Calculated properties

Formula, Space group, System, Functional, Remark, Most positive thermodynamically stable charge state [e], Lowest stable charge state [e]
cubic La₂O₃, Ia3̄, "tin substitutional on lanthanum (Sn_La), Wyckoff 8a site, 6-fold coordinated by O, mean neighbour distance 2.45 Å", r2SCAN with HSE06 band edges, a further charge may be stable; this method missed its lab check, 1, -3